According to r2SCAN+rVV10, GeI4 (P21/c) has a magnetic moment of 0.00 μB/atom.
According to r²SCAN, ZnPtZr (Pnma) has a magnetic moment of 0.00 μB/atom.
According to r²SCAN, Pt2Pd2Co (I4/mmm) has a magnetic moment of 0.67 μB/atom.
At the r2SCAN+rVV10 level, spinel Sn3N4 (Fd-3m) shows a magnetic moment of 0.00 μB/atom.
According to r²SCAN, In2IrNd (Cmcm) (remark: 4f moments left out) has a magnetic moment of 0.00 μB/atom.
At the r²SCAN level, UFe4Al8 (I4/mmm) (remark: the magnetic order is undecided) shows a magnetic moment of 0.16 μB/atom.
At the r2SCANh level, Al8Ag7NaO16 (P1) shows a magnetic moment of 0.00 μB/atom.
At the r²SCAN level, Cu2HoSi2 (I4/mmm) (remark: 4f moments left out) shows a magnetic moment of 0.00 μB/atom.
At the r2SCAN+rVV10 level, AgPdHf4 (P4/mmm) shows a magnetic moment of 0.00 μB/atom.
According to r²SCAN, GaMnV6 (Pm-3) has a magnetic moment of 0.02 μB/atom.
According to r2SCAN+rVV10, CuPSe (Pnma) has a magnetic moment of 0.00 μB/atom.
According to r2SCAN+rVV10, Ag3BiSe4 (Cm) has a magnetic moment of 0.00 μB/atom.
At the r²SCAN level, Ga2Pt3K (P6/mmm) shows a magnetic moment of 0.00 μB/atom.
At the r2SCAN+rVV10 level, CuPd2Ba3 (Pnma) shows a magnetic moment of 0.00 μB/atom.
At the r²SCAN level, Pd5SnSi (P4/mmm) shows a magnetic moment of 0.00 μB/atom.
According to r²SCAN, Sn2Cd2SbP3 (C2) has a magnetic moment of 0.00 μB/atom.